Computed values

- monoclinic aluminum bromide (C2/m): PBE+D3(BJ) ρ_calc 4.079 g/cm^3, mean nearest-neighbor separation 2.509 Å, unit-cell edge length a 6.339 Å, cell length b 10.97 Å, length of lattice vector c 6.572 Å, angle β between the conventional lattice vectors a and c 108.2 °; vs measured: AlBr3 (P21/c): density 3.2 g/cm³ (given as relative density)
- orthorhombic TiSeS (Imma): DFT-PBEsol ρ_calc 4.445 g/cm^3, mean nearest-neighbor separation 2.448 Å, unit-cell edge length a 6.887 Å, cell length b 7.087 Å, length of lattice vector c 9.730 Å, ⟨d_NN⟩ (Ti site, 6-fold coordination) 2.471 Å
- tetragonal Co2GeSi (P4/mmm): DFT-PBEsol ρ_calc 8.076 g/cm^3, mean nearest-neighbor separation 2.405 Å, unit-cell edge length a 2.729 Å, length of lattice vector c 6.036 Å, ⟨d_NN⟩ (Co site, 14-fold coordination) 2.612 Å
- orthorhombic Ge5Sn7 (Pmm2): DFT-PBEsol ρ_calc 5.595 g/cm^3, mean nearest-neighbor separation 2.648 Å, unit-cell edge length a 4.367 Å, cell length b 4.374 Å, length of lattice vector c 18.55 Å, ⟨d_NN⟩ (Sn site, 4-fold coordination) 2.710 Å
- orthorhombic AlPb2TaO6 (Pmm2): DFT-PBEsol ρ_calc 9.813 g/cm^3, mean nearest-neighbor separation 2.068 Å, unit-cell edge length a 3.942 Å, cell length b 7.814 Å, length of lattice vector c 3.945 Å, ⟨d_NN⟩ (Al site, 6-fold coordination) 1.956 Å
- monoclinic TaNbW2 (C2/m), C2/m-type order, 67% pairs of dissimilar atoms: DFT-PBEsol ρ_calc 16.14 g/cm^3, mean nearest-neighbor separation 2.751 Å, unit-cell edge length a 5.571 Å, cell length b 9.078 Å, length of lattice vector c 5.538 Å, angle β between the conventional lattice vectors a and c 109.5 °
- orthorhombic VTi3Si8 (Amm2): DFT-r2SCAN ρ_calc 4.192 g/cm^3, mean nearest-neighbor separation 2.474 Å, unit-cell edge length a 7.114 Å, cell length b 3.496 Å, length of lattice vector c 13.36 Å, ⟨d_NN⟩ (V site, 10-fold coordination) 2.617 Å
- trigonal VHf3S4Se4 (P-3m1): PBE+D3(BJ) ρ_calc 6.574 g/cm^3, mean nearest-neighbor separation 2.553 Å, unit-cell edge length a 3.588 Å, length of lattice vector c 23.34 Å, ⟨d_NN⟩ (Hf site, 6-fold coordination) 2.574 Å
- orthorhombic Sn2CN4 (Aea2): DFT-PBEsol ρ_calc 3.850 g/cm^3, mean nearest-neighbor separation 1.675 Å, unit-cell edge length a 6.216 Å, cell length b 15.11 Å, length of lattice vector c 5.612 Å, ⟨d_NN⟩ (Sn site, 4-fold coordination) 2.026 Å
- rhombohedral Zn2Cd2SeTe3 (R3m): DFT-PBE ρ_calc 5.439 g/cm^3, mean nearest-neighbor separation 2.654 Å, unit-cell edge length a 4.448 Å, length of lattice vector c 43.68 Å, ⟨d_NN⟩ (Zn site, 4-fold coordination) 2.673 Å
- Fe5Co4Pd (P4/mmm): DFT-PBE ρ_calc 8.614 g/cm^3, mean nearest-neighbor separation 2.476 Å, unit-cell edge length a 2.798 Å, length of lattice vector c 15.30 Å, ⟨d_NN⟩ (Pd site, 8-fold coordination) 2.691 Å
- orthorhombic LiF2 (Cmce): rVV10 ρ_calc 2.566 g/cm^3, mean nearest-neighbor separation 2.026 Å, unit-cell edge length a 5.390 Å, cell length b 4.053 Å, length of lattice vector c 5.324 Å, ⟨d_NN⟩ (Li site, 4-fold coordination) 2.026 Å
- rhombohedral Sm2TiAlO6 (R-3): DFT-PBE ρ_calc 6.877 g/cm^3, mean nearest-neighbor separation 2.030 Å, unit-cell edge length a 5.458 Å, length of lattice vector c 13.24 Å, ⟨d_NN⟩ (Sm site, 12-fold coordination) 2.727 Å
- MgLaHg2 (Fm-3m), +2% uniaxial strain along [110]: DFT-PBE ρ_calc 9.020 g/cm^3, mean nearest-neighbor separation 3.197 Å, shortest La–neighbor distance in the first coordination shell 3.223 Å, d_max from La to its first coordination shell 3.241 Å, avg. transverse strain ε_T -0.635 %
- La4Hf3O12 (R-3): DFT-PBE ρ_calc 8.096 g/cm^3, mean nearest-neighbor separation 2.144 Å, unit-cell edge length a 5.817 Å, length of lattice vector c 26.94 Å, ⟨d_NN⟩ (Hf site, 6-fold coordination) 2.098 Å
- LiYPCl (R3m): PBE+D3(BJ) ρ_calc 3.172 g/cm^3, mean nearest-neighbor separation 2.643 Å, unit-cell edge length a 3.945 Å, length of lattice vector c 18.91 Å, ⟨d_NN⟩ (Y site, 6-fold coordination) 2.773 Å
- rhombohedral Ga2In3As5 (R3m): DFT-r2SCAN ρ_calc 5.442 g/cm^3, mean nearest-neighbor separation 2.529 Å, unit-cell edge length a 4.197 Å, length of lattice vector c 51.53 Å, ⟨d_NN⟩ (In site, 4-fold coordination) 2.613 Å
- tetragonal tungsten trioxide (P4/nmm), pressurized to 8 GPa: DFT-r2SCAN ρ_calc 7.153 g/cm^3, mean nearest-neighbor separation 1.821 Å, closest interatomic contact involving tungsten 1.759 Å; vs measured: WO3 (P21/c) at ambient pressure: density 7.16 g/cm³ (crystalline, approximate)
- trigonal lutetium fluoride (P-3m1): DFT-PBE ρ_calc 6.974 g/cm^3; vs measured: LuF3 (orthorhombic, Pnma): density 8.3 g/cm³ (298 K)
- Al4TeSe2S (P3m1): PBE+D3(BJ) ρ_calc 3.525 g/cm^3, mean nearest-neighbor separation 2.472 Å, unit-cell edge length a 3.771 Å, length of lattice vector c 16.28 Å, ⟨d_NN⟩ (Al site, 4-fold coordination) 2.498 Å
- WReTe4 (P-6m2): rev-vdW-DF2 ρ_calc 9.488 g/cm^3, mean nearest-neighbor separation 2.720 Å, unit-cell edge length a 3.599 Å, length of lattice vector c 13.74 Å, ⟨d_NN⟩ (W site, 6-fold coordination) 2.748 Å
- trigonal Ce2ZrO6 (P-3m1): DFT-PBE ρ_calc 6.750 g/cm^3, mean nearest-neighbor separation 2.266 Å, unit-cell edge length a 3.801 Å, length of lattice vector c 9.193 Å, closest interatomic contact involving zirconium 2.157 Å
- In6SbAs5 (P3m1): DFT-r2SCAN ρ_calc 5.539 g/cm^3, mean nearest-neighbor separation 2.657 Å, unit-cell edge length a 4.373 Å, length of lattice vector c 21.45 Å, ⟨d_NN⟩ (Sb site, 4-fold coordination) 2.781 Å
- monoclinic Pd2Au3Cd2Si3 (P2/m): DFT-PBEsol ρ_calc 10.78 g/cm^3, mean nearest-neighbor separation 2.562 Å, unit-cell edge length a 6.270 Å, cell length b 2.822 Å, length of lattice vector c 9.931 Å, angle β between the conventional lattice vectors a and c 102.8 °